Q: What does r²SCAN+rVV10//rev-vdW-DF2 give for the HI(a) → H(a) + I(a) step on a tetragonal WSi$_2$(112) slab with Si termination and a pre-existing O adlayer of 14.5 atoms per nm² (1.24 nm² of surface per periodic cell) (remark: the same calculation in rev-vdW-DF2 missed its lab check on clean surfaces' barriers; the layer has a lower arrangement that the search missed; the barrier may be too high, as the path starts above the reactants' lowest state; the surface itself rearranges; the layer rearranges into a higher form than its reference, and a lower one may exist; may include a further rebuilding of the surface)?
A: The transition-state energy relative to the gas-phase reactant is 1.66 eV.

Q: What does optB88-vdW//rev-vdW-DF2 give for the reaction Ru(cymene)(chd)(g) + 23/2 O3(g) → Ru(s) + 16 CO2(g) + 17/2 H2(g) + 5/2 H2O(g) (chd: 1,3-cyclohexadiene, cymene: p-cymene) (remark: this method missed its lab check, putting depositions too far uphill)?
A: The ZPE-uncorrected reaction energy (electronic energies only) is -83.85 eV, the thermodynamic driving force as ΔG of reaction at 200 °C, each gas at 1 bar is -93.93 eV, the thermodynamic driving force as ΔG of reaction at 300 °C, each gas at 1 bar is -95.81 eV and the thermodynamic driving force as ΔG of reaction at 400 °C, each gas at 1 bar is -97.69 eV.

Q: What does r²SCAN+rVV10 with HSE06 band edges give for lithium replacing aluminum (Li$_{Al}$) in GaAlSb$_2$ in No. 115 (ordered compound, μ$_i$ set to the pure elements) (remark: not checked against measurements)?
A: The formation energy with the Fermi level at midgap is 0.70 eV and the favoured charge state with the Fermi energy at the middle of the band gap is -2 e.

Task: estimate the HSE06 on r²SCAN geometries result for an In atom (neighbours O at 2.10, 2.17, 2.18, 2.20, 2.33 and 2.49 Å; nearest metal Zn at 3.01 Å; 2.93 Å from the defect) at interstitial H (charge +1; as a hydroxyl; nearest metals Zn at 2.5 Å, In at 2.8 Å, In at 2.9 Å, In at 3.0 Å and In at 3.0 Å) in amorphous phase of In-Ga-Zn-O with 10:1:1 cation stoichiometry (remark: such values missed their lab check, which had only other elements; a learned potential made the glass; the structure isn't a minimum in HSE06; includes a lasting rearrangement of the glass).
Answer: quadrupole coupling constant C_Q of ¹¹⁵In 139 MHz and quadrupole asymmetry parameter η 0.68

Task: estimate the HSE06-D3(BJ)//r²SCAN+rVV10 with a ωB97M-V cluster correction result for the etch step (*C)2(*CH)CH + H2O(g) → (*C)2CH(OH) + *CH2 (H2O breaking the C-C dimer bond) on diamond(100)-(2×1):H, one H per dimer carbon atom (computational cell spanning 1.01 nm² in the surface plane) (remark: r2SCAN+rVV10 missed its lab check on barriers; the saddle may be that of another motion).
Answer: activation barrier relative to the adsorbed reactants 3.97 eV, relative TS energy (separated reactants = 0) 3.85 eV, reverse activation energy 2.17 eV and overall reaction barrier, taken as the greatest climb from any state to one after it 3.97 eV

Task: estimate the r²SCAN result for the Ni-doped Σ9 (114)[1$\bar{1}$0] symmetric tilt grain boundary in fcc Rh (solute in place of Rh, solute density per area 0.82 nm⁻²).
Answer: closest Ni-Rh approach 2.51 angstrom, QTAIM (Bader) atomic charge of the Ni solute 0.22 e and grain boundary expansion relative to the clean boundary, measured along the boundary normal -0.01 angstrom

Task: estimate the r²SCAN result for a Zn atom (bonded to 4 O; 3.14 Å from the defect) at an O vacancy holding one H (charge +1; as H on metal; the missing O was bonded to 1 Ga and 3 Zn; nearest metals Zn at 1.8 Å, Zn at 2.0 Å, Zn at 2.3 Å, Ga at 2.9 Å and Zn at 3.4 Å) in amorphous phase of In-Ga-Zn-O with 2:1:3 cation stoichiometry (remark: not checked against measurements; a learned potential made the glass; without the cell's charged background, about 0.2 eV higher per unit of positive charge; with the core hole its sign may differ).
Answer: initial-state Zn 1s core-level shift (CLS) from the mean Zn binding energy in the defect-free film -0.14 eV and change in the atom's initial-state Zn 1s binding energy on introducing the defect 0.09 eV

Q: What does r²SCAN ΔSCF on r²SCAN+rVV10 geometries give for a surface Al atom (bonded to F and 4 O, and to As of the adsorbate; 1.8 Å below the adsorbate-free surface's top heavy atom) beside intact adsorbed AsH3 on amorphous Al$_2$O$_3$ with a surface fluorine density of 7.2 nm⁻² (0.90 nm⁻² coverage) (remark: its lab check passed, but had no case like this; one small patch, and a learned potential made the glass; the surface is metastable, as it has a lower form; its calibration, in a metal, may not carry over)?
A: The Al 2p3/2 binding energy (referenced to the vacuum level of the adsorbate-free surface, calibrated to one measured line) is 81.73 eV.

Task: estimate the ωB97M-V/C-PCM//B3LYP-D4 result for the aqueous cleavage of the Al-N bond of Al(OH)F(H2O)-NHAl(OH)2(H2O) (a cluster model of AlN) by HCl (3 further explicit waters, etchant at 1 mol/L, its parts already together, a path on which the metal first binds the new group) (remark: this method missed its lab check; includes the metal's uptake of water; the metal may hold too few waters; forms with a further bridge, which can be much lower, were left out).
Answer: Gibbs free energy of the reactant complex relative to the separated reactants at 25 °C -80.8 kJ mol⁻¹, Gibbs free energy of the first transition state (Al-Cl bond formation) relative to the separated reactants at 25 °C -25.7 kJ mol⁻¹, intermediate free energy referenced to the free reactants (bond not yet broken, entering group other than water bonded to the metal, 25 °C) -58.2 kJ mol⁻¹, free energy of the second transition state (Al–N bond breaking and hydrogen transfer) with respect to the isolated reactants at 25 °C 11.5 kJ mol⁻¹ and product-complex free energy at 25 °C, referenced to the free reactants -91.6 kJ mol⁻¹

Q: What does optB88-vdW//rev-vdW-DF2 give for the reaction Ir(EtCp)(chd)* → Ir(EtCp)* + chd* on Ir(111) precovered with 5.6 CO per nm² (1.61 nm² cell, chd: 1,3-cyclohexadiene) (remark: the same calculation in rev-vdW-DF2 missed its lab check on clean surfaces' barriers; the barrier may be too high, as the path starts above the reactants' lowest state; any barrier to entering the layer is left out; DFT didn't follow the whole path)?
A: The transition-state energy relative to the gas-phase reactant is -0.07 eV.

Task: estimate the r²SCAN+rVV10 result for AlN(10$\bar{1}$0) with one OH on each top Al and one H on each top N, with adsorbed CO (1.08 intact molecules per nm²) (remark: the surface is metastable, as it has a lower form).
Answer: total Bader charge summed over the adsorbate atoms, net of nuclear charge -0.01 e and vacuum level shift upon adsorption 0.01 eV

Task: estimate the r²SCAN result for a Zn atom (bonded to 3 O; 3.77 Å from the defect) at an O vacancy (charge +2; the missing O was bonded to 4 Zn; nearest metals Zn at 2.1 Å, Zn at 2.4 Å, Zn at 2.6 Å, Zn at 3.0 Å and Ga at 3.2 Å) in amorphous oxide of Ga and Zn in the atomic ratio 1:5 (remark: not checked against measurements; a learned potential made the glass; includes a lasting rearrangement of the glass; without the cell's charged background, about 0.2 eV higher per unit of positive charge; with the core hole its sign may differ).
Answer: initial-state Zn 1s core-level shift (CLS) from the mean Zn binding energy in the defect-free film 0.82 eV and change in the atom's initial-state Zn 1s binding energy on introducing the defect 0.01 eV

Task: estimate the r²SCAN result for an In atom (bonded to 6 O; to 7 O without the defect; 2.44 Å from the defect) at an O vacancy (charge +2; the missing O was bonded to 3 In and 1 Zn; nearest metals In at 2.2 Å, In at 2.4 Å, In at 2.4 Å, Zn at 2.9 Å and Ga at 3.5 Å) in amorphous In-Ga-Zn oxide (In:Ga:Zn = 2:1:1) (remark: not checked against measurements; a learned potential made the glass; includes a lasting rearrangement of the glass; without the cell's charged background, about 0.2 eV higher per unit of positive charge; with the core hole its sign may differ).
Answer: initial-state In 1s core-level shift (CLS) from the mean In binding energy in the defect-free film -0.03 eV and change in the atom's initial-state In 1s binding energy on introducing the defect 0.34 eV

Task: estimate the HSE06 band edges on the r²SCAN+rVV10 line-up result for a shorted capacitor of wurtzite Ga0.67Sc0.33N (0001) between Ag(111) electrodes (8 cation planes thick, ordered alloy with zigzag chains of the rarer cation, fcc Ag strained to fit the film, abrupt single-domain model) (remark: this method missed its lab check).
Answer: Φ$_n$ (P pointing away from the interface) 2.75 eV, electron Schottky barrier height with polarization pointing toward the interface 1.97 eV, E$_F$ − E$_V$ at the interface that the polarisation points away from 1.52 eV and hole barrier Φ$_h$ at the interface with positive bound polarization charge 2.31 eV

Task: estimate the HSE06 result for interstitial O near the interface of amorphous HfO2 on amorphous In2O3 (0.0 Å into the amorphous HfO2 from interface 1, bonded to 1 Hf + 2 O at charge +2, bonded to 2 Hf + 1 In at charge -2) (remark: one site in one model; not converged with the cell's size; this method missed its lab check; includes rebonding).
Answer: offset ΔQ of the potential energy minima in the configuration coordinate diagram, +2/+1 21.6 amu^½ Å

Task: estimate the HSE06 result for the oxygen–hydrogen complex (O$_{N}$–H$_{i}$) in β-silicon nitride (3-coordinate N site, mean N–Si bond length 1.73 Å, spin-only moments 1 μB (charge -1) and 0 μB (charge -2), charge -2 in a higher-lying local minimum) (remark: one charge is never the lowest (negative U); the pair isn't bound at some charges; such energies were too low in their lab check).
Answer: vertical excitation energy from the defect level to the CBM, initial charge state -2 2.48 eV and E$_{em}$ for hole capture at q = -2 (vertical, if radiative) 3.28 eV